Simulation summary

formula	symmetry	system	theory	remark	result
Co2Ni3Al3	Amm2	pressure: 10 GPa	BEEF-vdW	-	volume 11.1 Å³/atom
niobium monosulfide	P6_3/mmc	starting from the wurtzite structure	PET-MAD-S 1.6 (machine-learned potential)	-	total energy with respect to the NiAs structure type 425.7 meV per atom
KNi2IO6	R3	-	PBE0	not the ground state	maximum local spin moment 1.777 μB
GeSb2SeTe3	Pm	-	DFT-HSE06	-	computed energy band gap 0.45 eV